Computed values

Q: What does PET-OMat-S (machine-learned potential) give for MgCr2O4 (space group I41/amd, tetragonal) (ε_biax = +2% in the (001) plane) (remark: doubtful)?
A: The strain energy is 6.146 meV per atom and the average in-plane stress (tensile positive) is 4.138 GPa.

Task: estimate the PBEsol result for NaInO2 (space group R-3m, rhombohedral).
Answer: length of lattice vector a 3.245 Å, unit cell dimension c 16.39 Å, ρ 5.659 g/cm3, mean nearest-neighbor separation 2.267 Å, minimum first-shell coordination distance d_min of In 2.210 Å and d_max from In to its first coordination shell 2.210 Å
In the lab, NaInO2 (R-3m) shows a = 3.235, c = 16.35 Å (CsCl2I type).